First-principles data

BaZn2Sb2, (100) film, about 13 Å thick (on the ordered crystal's own axes), with Cu for the outermost Zn / DFT-r2SCAN (remark: doubtful) / N(E) within ~0.2 eV of EF 0.272 states/eV per atom